Simulation summary

Calculations on KLiAl2Cl8 [R-3, #148] with r2SCAN+rVV10 yield a mean atomic volume of 24.4 Å³/atom.
Calculations on WMoSeS3 [P-6m2, #187] with r2SCAN+rVV10 yield an average W Bader charge of 1.47 e, an average Mo Bader charge of 1.17 e, an average Se Bader charge of -0.50 e and an average S Bader charge of -0.71 e.
With DFT (r2SCAN), we obtain for Ta2V3Ge [P63/mmc, #194] a bulk modulus K of 199 GPa.
With DFT (r2SCAN), we obtain for BaMg4AgIn2 [R-3m] a barium 5d density of states at the Fermi energy per eV per barium atom of 0.73, a silver 4d density of states at the Fermi energy per eV per silver atom of 0.017, an indium 5s density of states at the Fermi energy per eV per indium atom of 0.023 and an indium 5p density of states at the Fermi energy per eV per indium atom of 0.48.
Calculations on LaPdGe [P-6m2, #187] with DFT (r2SCAN) yield a small-sphere absorption in water over the 400–700 nm range of 18 μm²/μm³ and a small-sphere absorption in water over the 700–1350 nm range of 6.6 μm²/μm³.
With DFT (r2SCAN), we obtain for Fe3GaAs [P-6m2, #187] an ωp of 4.24 eV, a Fermi-surface rms average of vF of 4.37 ×10⁵ m/s, a ρλ of 15.1 ×10⁻¹⁶ Ω m², a smallest intraband plasma frequency of 4.12 eV, a largest intraband plasma frequency of 4.46 eV and a ρ0λ along the best axis of 14.2 ×10⁻¹⁶ Ω m².
Calculations on SrAl2SiO6 [C2/c, #15] with DFT (r2SCAN) yield a CBM effective mass of 0.46 m0.
Calculations on K2MnZr2Te6 [C2/m] with r2SCAN+rVV10 shifted to the HSE06 gap yield a RI (long-wavelength limit) of 3.18, a clamped-ion dielectric permittivity ε(∞) of 10.1, a real part of the complex refractive index at 589 nm of 3.56, a double refraction at long wavelengths of 0.799, a birefringence at a wavelength of 589 nm of 0.352 and an E_onset (direct absorption, α = 1/μm) of 1.16 eV.
Calculations on HfTi [Cmcm] with DFT (r2SCAN) (remark: metallic, and in good metals electrons carry most of the heat) yield a B/G of 1.81, a longitudinal wave velocity of 4.47 km/s, a transverse sound velocity of 2.52 km/s, a Debye sound velocity vD of 2.81 km/s, a Debye temperature (ΘD) of 309 K and an amorphous limit of the lattice thermal conductivity of 0.72 W/(m·K).
Calculations on TiVSi [Pnma] with DFT (r2SCAN) yield an elastic constant C11 of 298 GPa, an elastic constant C12 of 142 GPa, an elastic constant C13 of 87.5 GPa, an elastic constant C22 of 222 GPa, an elastic constant C23 of 113 GPa and an elastic constant C33 of 359 GPa.
Calculations on Li(NH3)2NH2 [C2221, #20] with r2SCAN+rVV10 yield an EFG Vzz (Li) of -0.21 ×10²¹ V/m², a Li quadrupolar asymmetry parameter ηQ of 0.42, a magnitude of the Li quadrupole coupling constant of 0.200 MHz and a highest pure quadrupole resonance frequency of lithium of 0.103 MHz.
Calculations on Pd8AgSn2 [Immm] with DFT (r2SCAN) yield an EFG Vzz (Ag) of 0.50 ×10²¹ V/m², an Ag quadrupolar asymmetry parameter ηQ of 0.36, an EFG Vzz (Sn) of 2.12 ×10²¹ V/m² and a Sn quadrupolar asymmetry parameter ηQ of 0.30.
With DFT (r2SCAN), we obtain for La2YZn2Ga2 [R-3m, #166] a reflectivity (450 nm) of 57 %, a reflectivity (550 nm) of 64 %, a reflectivity (633 nm) of 66 % and a reflectivity (650 nm) of 66 %.
With r2SCAN+U shifted to the HSE06 gap, we obtain for ZrV2F8 [C2/m, #12] an E_onset (direct absorption, α = 1/μm) of 3.37 eV, a computed optical absorption onset relative to Eg of 0.38 eV, an E_onset (direct absorption, α = 10/μm) of 3.41 eV, an optical absorption coefficient for vertical transitions at a wavelength of 589 nm of 0.00 per μm and a theoretical maximum power conversion efficiency of a 0.5 μm thick solar cell from direct absorption of 1.8 %.
Calculations on Nb4AuSnC2 [P-6m2, #187] with DFT (r2SCAN) yield a modulus of rigidity (G) of 87.0 GPa, a Young's modulus of 226 GPa, a Poisson coefficient of 0.30, a mass density of 9.56 g/cm^3, a bulk modulus of 189 GPa and a universal anisotropy index A^U of 0.04.
With r2SCAN+rVV10, we obtain for CsNaSe3 [Cmc21, #36] a mean atomic volume of 31.1 Å³/atom.
With r2SCAN+rVV10, we obtain for Bi3AsTe2 [C2/c, #15] a N(EF) of 0.47 per eV per atom.
With DFT (r2SCAN), we obtain for Mg6Pd [Cmcm, #63] an average Pd Bader charge of -5.23 e.
With DFT (r2SCAN), we obtain for NaPuBe2H8 [P-3, #147] a reflectivity (450 nm) of 11 %, a reflectivity (550 nm) of 10 %, a reflectivity (633 nm) of 11 % and a reflectivity (650 nm) of 11 %.
Calculations on Ca2Gd2NiMnO8 [Cm, #8] with r2SCAN+U yield a hull distance of 44 meV/atom and a mass density of 6.25 g/cm^3.
With DFT (r2SCAN), we obtain for PrMgRh [Pnma] a resistivity × MFP, worst axis of 30.2 ×10⁻¹⁶ Ω m².
With DFT (r2SCAN), we obtain for LaAg3 [P63/mmc, #194] a mean atomic volume of 23.2 Å³/atom.
Calculations on Co5Ga [Cmmm, #65] with DFT (r2SCAN) yield a magnetic moment per atom of 1.51 μB per atom.
Calculations on La3NbO7 [Cmcm, #63] with DFT (r2SCAN) yield an average QTAIM atomic volume of La of 18.4 Å³, an average QTAIM atomic volume of Nb of 8.9 Å³ and an average QTAIM atomic volume of O of 14.4 Å³.